DFT results

1. Ta on the Sc site at the Σ5 (210)[001] symmetric tilt grain boundary of L1_2 Al3Sc, 0.89 solute atoms per nm²: r²SCAN shortest Ta-Al distance 2.74 Å, expansion normal to the boundary, relative to the clean one 0.02 Å